Simulation summary

hybrid DFT (HSE06) run on HfO2 (space group Pca21), Lu on Hf's site, charge +1, spin 1, about C1 symmetry, nucleus: O with 3 Hf at 2.07 to 2.17 Å, 2.73 Å from the atom with the most spin (remark: a lower, rearranged state exists; the electron may be partly the host's own) finished: ¹⁷O isotropic hyperfine coupling constant = -3.48 MHz, anisotropic ¹⁷O hyperfine coupling constant b (A∥ = a + 2b) = -4.01 MHz, ¹⁷O quadrupolar coupling constant C_Q = 0.95 MHz, electric field gradient asymmetry parameter = 0.66, Voronoi spin population of the atom = 0.045 electrons, atomic s spin population ρ_s (PAW sphere) = 0.001 electrons
PBEsol on HSE06 geometries run on m-zirconia, defect pair of a germanium-for-zirconium substitution and an oxygen vacancy defect (GeZr–VO), charge -1, spin 1/2, on the O site with 3 Zr at a mean 2.09 Å, about C1 symmetry, nucleus: O with 3 Zr at 2.07 to 2.13 Å, 2.69 Å from the atom with the most spin finished: ¹⁷O isotropic hyperfine coupling constant = -22.9 MHz, anisotropic ¹⁷O hyperfine coupling constant b (A∥ = a + 2b) = -3.26 MHz, ¹⁷O quadrupolar coupling constant C_Q = 0.69 MHz, Voronoi spin population of the atom = 0.030 electrons
DD-PBE0 on HSE06 geometries run on theta-alumina, magnesium-for-aluminum substitution (MgAl), charge 0, spin 1/2, on the Al site with 6 O at a mean 1.93 Å, about C1 symmetry, nucleus: O with 3 Al at 1.76 to 1.90 Å, 2.94 Å from the atom with the most spin (remark: HSE06, which gave the structure, may spread the hole too far) finished: ¹⁷O isotropic hyperfine coupling constant = -5.80 MHz, anisotropic ¹⁷O hyperfine coupling constant b (A∥ = a + 2b) = -4.97 MHz, ¹⁷O quadrupolar coupling constant C_Q = 2.62 MHz, Voronoi spin population of the atom = 0.025 electrons
r²SCAN on HSE06 geometries run on HfZrO4 (space group Pc), W on Hf's site next to interstitial H, polar orthorhombic phase, Hf and Zr in alternate (001) planes, charge 0, spin 1/2, about C1 symmetry, nucleus: O with 1 H at 2.08 Å, 1 W at 2.12 Å, 2 Zr at 2.14 to 2.32 Å and 1 Hf at 2.15 Å, 2.12 Å from the atom with the most spin (remark: in a test radical the isotropic part was over 25% off the all-electron value) finished: ¹⁷O isotropic hyperfine coupling constant = 0.55 MHz, anisotropic ¹⁷O hyperfine coupling constant b (A∥ = a + 2b) = -3.60 MHz
hybrid DFT (HSE06) run on zircon-type hafnium silicate, defect pair of a titanium-for-hafnium substitution and a silicon vacancy defect (TiHf–VSi), charge -3, spin 1/2, about Cs symmetry, nucleus: O with 2 Hf at 2.05 to 2.12 Å and 1 O at 2.21 Å, with the most spin finished: ¹⁷O isotropic hyperfine coupling constant = -65.1 MHz, anisotropic ¹⁷O hyperfine coupling constant b (A∥ = a + 2b) = -131 MHz, ¹⁷O quadrupolar coupling constant C_Q = -14.7 MHz, electric field gradient asymmetry parameter = 0.27, Voronoi spin population of the atom = 0.868 electrons, atomic s spin population ρ_s (PAW sphere) = 0.015 electrons
PBEsol on HSE06 geometries run on monoclinic gallium oxide, defect pair of a lithium-for-gallium substitution and a sulfur-for-oxygen substitution (LiGa–SO), charge -1, spin 1/2, on the Ga site with 4 O at a mean 1.84 Å and the O site with 3 Ga at a mean 1.91 Å, about Cs symmetry, nucleus: O with 2 Ga at 1.79 to 1.84 Å and 1 Li at 1.82 Å, 2.86 Å from the atom with the most spin, mean of 2 alike (remark: this charge is never the stable one) finished: ¹⁷O isotropic hyperfine coupling constant = -16.6 MHz, anisotropic ¹⁷O hyperfine coupling constant b (A∥ = a + 2b) = -15.0 MHz, ¹⁷O quadrupolar coupling constant C_Q = -5.19 MHz, Voronoi spin population of the atom = 0.096 electrons
DD-PBE0 on HSE06 geometries run on alpha-quartz silica, defect pair of a boron-for-silicon substitution and an interstitial lithium atom (B_Si–Liᵢ), charge -1, spin 1/2, about C1 symmetry, nucleus: O with 2 Si at 1.60 to 1.70 Å, 1.7 Å from the atom with the most spin (remark: this charge is never the stable one) finished: ¹⁷O isotropic hyperfine coupling constant = -133 MHz, anisotropic ¹⁷O hyperfine coupling constant b (A∥ = a + 2b) = -20.9 MHz, ¹⁷O quadrupolar coupling constant C_Q = -4.57 MHz, Voronoi spin population of the atom = 0.145 electrons
r²SCAN on HSE06 geometries run on MgO (space group Fm-3m), B on Mg's site next to N on O's site, charge -1, spin 1/2, about Cs symmetry, nucleus: O with 5 Mg at 1.97 to 2.05 Å, 2.89 Å from the atom with the most spin (remark: this charge is never the stable one; in a test radical the isotropic part was over 25% off the all-electron value) finished: ¹⁷O isotropic hyperfine coupling constant = -37.3 MHz, anisotropic ¹⁷O hyperfine coupling constant b (A∥ = a + 2b) = -4.58 MHz
DD-PBE0 on HSE06 geometries run on rutile titanium dioxide, ruthenium-for-titanium substitution (RuTi), charge +2, spin 1, about C2 symmetry, nucleus: O with 1 Ru at 1.80 Å and 2 Ti at 2.13 Å, 1.8 Å from the atom with the most spin finished: ¹⁷O isotropic hyperfine coupling constant = -2.98 MHz, anisotropic ¹⁷O hyperfine coupling constant b (A∥ = a + 2b) = -10.6 MHz, ¹⁷O quadrupolar coupling constant C_Q = -3.56 MHz, Voronoi spin population of the atom = 0.121 electrons
hybrid DFT (HSE06) run on ZrSiO4 (space group I41/amd), Al on Si's site next to Al on Si's site, charge -1, spin 1/2, about Cs symmetry, nucleus: O with 1 Si at 1.63 Å and 2 Zr at 2.13 to 2.32 Å, 2.79 Å from the atom with the most spin, mean of 2 alike (remark: this charge is never the stable one) finished: ¹⁷O isotropic hyperfine coupling constant = -4.97 MHz, anisotropic ¹⁷O hyperfine coupling constant b (A∥ = a + 2b) = -5.31 MHz, Voronoi spin population of the atom = 0.028 electrons, atomic s spin population ρ_s (PAW sphere) = 0.001 electrons, l = 1 component of the spin population in the atom's PAW sphere = 0.026 electrons